Within r²SCAN with half a core hole, an O atom (neighbours Ga at 1.82 Å (which has 4 O), Ga at 1.89 Å (4 O), Ga at 2.12 Å (5 O); 2.59 Å from the defect) at an O vacancy (charge 0; the missing O was bonded to 3 Ga; nearest metals Ga at 1.4 Å, Ga at 1.7 Å, Ga at 2.1 Å, Ga at 3.1 Å and Ga at 3.6 Å) in indium gallium oxide (amorphous, 1 In per 5 Ga) (remark: such values missed their lab check; a learned potential made the glass) is found to have a change in oxygen K-edge X-ray absorption onset energy from that of the same atom without the defect of -1.58 eV and an O K-edge XANES centroid shift (same atom, with defect minus without) of -0.20 eV.